Computed values

| Crystal | System | Theory | Remark | Result |
|---|---|---|---|---|
| (2×1)-O/W(110) with 1/2 ML of O at 3-fold sites | reaction [C6H6N]* + HfCl4 → Cl* + [C6H6N]HfCl3 at a full inhibitor layer of aniline (bound by aniline → C6H6N* + ½ H2; 3.5 per nm²), 1.70 nm² slab cell, gas phase at 10 Pa | transition-state theory on r2SCAN+rVV10 | not checked against measurements; from a constrained structure, not a true saddle; the top may be a constrained point on the way into the layer; with estimated vibrations | Arrhenius activation energy for reaction from the adsorbed state (250 °C) 1.46 eV; base-10 logarithm of the Arrhenius A factor for reaction from the adsorbed precursor state in s⁻¹ at 250 °C 12.7; log10(k/s⁻¹) from the adsorbed state at 250 °C -1.4; log10 of the reactive uptake coefficient at 250 °C -14.6 |
| amorphous SiO2 with 4.1 OH per nm², carrying the product of O-H* + Ru(acac)2(CO)2 → O-Ru(acac)(CO)2* + Hacac | reaction Ru(acac)(CO)2* + H2 → RuH(CO)2* + Hacac, 1.45 nm² slab cell, gas phase at 10 Pa | transition-state theory on r2SCAN+rVV10 | not checked against measurements; one patch of a glass that a learned potential made; the precursor's own reaction is doubtful; the slab has a lower form | Arrhenius activation energy for reaction from the adsorbed state (250 °C) 0.78 eV; base-10 logarithm of the Arrhenius A factor for reaction from the adsorbed precursor state in s⁻¹ at 250 °C 12.2; log10(k/s⁻¹) from the adsorbed state at 250 °C 4.7; log10 of the reverse rate constant in s⁻¹ at 250 °C 4.0; Arrhenius activation energy for product desorption into the gas phase at 250 °C 1.48 eV; log10(A_des / s⁻¹) for the gaseous product at 250 °C 18.4 |
| bare TiN(100) | reaction [CHO2]* + Mo(CO)6 → [CHO2]Mo(CO)5* + CO at a full inhibitor layer of HCOOH (bound by HCOOH → CHO2* + ½ H2; 5.6 per nm²), 1.78 nm² cell, gas at 10 Pa | transition-state theory on r2SCAN+rVV10 | not checked against measurements; from a constrained structure, not a true saddle; its electronic state is in doubt; with estimated vibrations | Arrhenius activation energy for reaction from the adsorbed state (250 °C) 1.74 eV; base-10 logarithm of the Arrhenius A factor for reaction from the adsorbed precursor state in s⁻¹ at 250 °C 10.6; log10(k/s⁻¹) from the adsorbed state at 250 °C -6.1 |
| bare Cu(111) slab | reaction [C6H6N]* + Ta(NMe2)5 → NMe2* + [C6H6N]Ta(NMe2)4 (Ta(NMe2)5 = pentakis(dimethylamido)tantalum) at a full inhibitor layer of aniline (bound by aniline → C6H6N* + ½ H2; 5.4 per nm²), less one molecule per cell,, 1.48 nm² slab cell, gas phase at 10 Pa | transition-state theory on optB88-vdW//r2SCAN+rVV10 | not checked against measurements; a surface atom is drawn up, over an unknown barrier; an inhibitor lifts off the surface, over an unknown barrier; from a constrained structure, not a true saddle; the products lie above the transition state; with estimated vibrations | Arrhenius activation energy for reaction from the adsorbed state (250 °C) 1.66 eV; log10(k/s⁻¹) from the adsorbed state at 250 °C -1.9; log10 of the reactive uptake coefficient at 250 °C -17.4 |
| amorphous HfO2 surface bearing 6.7 OH groups per nm² | reaction C2H3O2* + H2O → AcOH + OH* at a full inhibitor layer of acetic acid (bound by AcOH + OH* → C2H3O2* + H2O; 6.7 per nm²), 1.19 nm² slab cell, gas phase at 10 Pa | transition-state theory on r2SCAN+rVV10 | this method missed its lab check on layers' densities and losses; a lower path may exist; an unconfirmed saddle; one patch of a glass that a learned potential made; the top comes before the co-reactant splits; with estimated vibrations | Arrhenius activation energy for reaction from the adsorbed state (250 °C) 1.22 eV; base-10 logarithm of the Arrhenius A factor for reaction from the adsorbed precursor state in s⁻¹ at 250 °C 14.7; log10(k/s⁻¹) from the adsorbed state at 250 °C 3.0; log10 of the reverse rate constant in s⁻¹ at 250 °C 10.6; log10 of the reactive uptake coefficient at 250 °C -8.3 |
| bare Ru(0001) slab | reaction [C4H10O3P]H* + HfCl4 → [C4H10O3P]HfCl3* + HCl at a full inhibitor layer of butylphosphonic acid (bound by BuPO3H2 → PC4H10O3* + ½ H2; 5.7 per nm²), less one molecule per cell,, 1.57 nm² slab cell, gas phase at 10 Pa | transition-state theory on rev-vdW-DF2//r2SCAN+rVV10 | not checked against measurements; a higher saddle may lie on the way; from a constrained structure, not a true saddle; the reference layer relaxed to a lower form; the top may be a constrained point on the way into the layer; with estimated vibrations | Arrhenius activation energy for reaction from the adsorbed state (250 °C) 1.38 eV; log10(k/s⁻¹) from the adsorbed state at 250 °C -0.9; log10 of the reverse rate constant in s⁻¹ at 250 °C -12.4; log10 of the reactive uptake coefficient at 250 °C -15.5 |
| amorphous Si3N4 with 4.3×10¹⁴ cm⁻² NH2 and 4.3×10¹⁴ cm⁻² NH | reaction [C8H17O3P]H* + HfCp(NMe2)3 → [C8H17O3P]Hf(C5H5)(NMe2)2* + HNMe2 (HfCp(NMe2)3 = (cyclopentadienyl)tris(dimethylamido)hafnium) at a full inhibitor layer of octylphosphonic acid (bound by OctPO3H2 + NH2* → PC8H18O3* + NH3; 4.3 per nm²), less one molecule per cell,, 1.16 nm² slab cell, gas phase at 10 Pa | transition-state theory on optB88-vdW//r2SCAN+rVV10 | not checked against measurements; its edge-sharing tetrahedra may be unusually reactive; one patch of a glass that a learned potential made; the reference layer relaxed to a lower form; the slab has a lower form; with estimated vibrations | Arrhenius activation energy for reaction from the adsorbed state (250 °C) 1.75 eV; log10(k/s⁻¹) from the adsorbed state at 250 °C -7.9; log10 of the reverse rate constant in s⁻¹ at 250 °C -3.7; Arrhenius activation energy for product desorption into the gas phase at 250 °C 0.83 eV; lg(k_des/s⁻¹) for gaseous product desorption, T = 250 °C 10.4; log10 of the reactive uptake coefficient at 250 °C -18.8 |